1. Ca4La4IrRu intermetallic (space group I4/mmm): mBEEF atomic volume 36.5 Å³ per atom
2. SrAgSn (space group Imm2): AM05 (remark: doubtful: it includes the strain energy of another functional's geometry) ΔE_f -0.52 eV atom⁻¹
3. La2AlIn3Te6 (lanthanum aluminum indium telluride) (space group Cm): HSEsol (remark: doubtful: it includes the strain energy of another functional's geometry) formation energy referenced to the R3m phases of LaInTe2 and AlInTe2 54.92 meV per atom
4. Fr2LuAgI3Br3 (space group Fmm2): r2SCAN theoretical density 5.659 g/cm^3, average distance from each atom to its closest neighbor 3.090 Å, unit cell dimension a 11.38 Å, cell parameter along the b axis 11.89 Å, lattice parameter c 11.71 Å, average bond length from Br to its 2 closest atoms 2.846 Å